Computed values

We ran PBEsol on the cerium nickel germanide Ce2NiGe (space group P21/m, #11) and found that its energy of formation is -0.49 eV/atom.
When AlB3P3As (space group Cm) is calculated with PET-OMat-S (machine-learned potential), the energy of formation is -0.13 eV/atom.
We ran r2SCAN on the lanthanum rhodium iron antimonide La2Rh4FeSb3 (space group P-4m2, #115) and found that its energy of formation is -0.84 eV/atom.
When cobalt monogermanide (space group P63/mmc, #194) (starting prototype: wurtzite) is calculated with HSE06 (remark: doubtful: it includes the strain energy of another functional's geometry), the energy of formation is 0.64 eV/atom.
When In7GaSe5S3 (space group P3m1, #156) is calculated with optB86b-vdW (remark: doubtful: it includes the strain energy of another functional's geometry), the energy of formation is -0.51 eV/atom.
When Sn3ZrSSe7 (space group Cm, #8) is calculated with r²SCAN+rVV10, the energy of formation is -0.73 eV/atom.
We ran PBEsol on Co6NiGe2Si2 (space group P3m1) and found that its energy of formation is -0.34 eV/atom.
We ran AM05 on the cobalt nickel ruthenium germanide CoNi4Ru2Ge4 (space group P3m1, #156) (remark: doubtful: it includes the strain energy of another functional's geometry) and found that its energy of formation is -0.20 eV/atom.
When the tantalum ruthenium silicide Ta2RuSi2 (space group P4/mbm, #127) is calculated with HSE06 (remark: doubtful: it includes the strain energy of another functional's geometry), the energy of formation is -0.72 eV/atom.
When LaCdPS (space group R-3m, #166) is calculated with vdW-DF, the energy of formation is -1.32 eV/atom.
We ran r2SCAN on the tungsten iron phosphide W2Fe3P (space group P63/mmc, #194) (remark: doubtful) and found that its energy of formation is -0.09 eV/atom.
We ran PBEsol+D3 on Mg2Pb2P3As (space group C2) (remark: doubtful: it includes the strain energy of another functional's geometry) and found that its energy of formation is -0.12 eV/atom.